* rhombohedral Ga2S3 (R-3c), (11-20) surface plane, 6.2 Å slab: r2SCAN+D3(BJ) E_vac − E_CBM 4.91 eV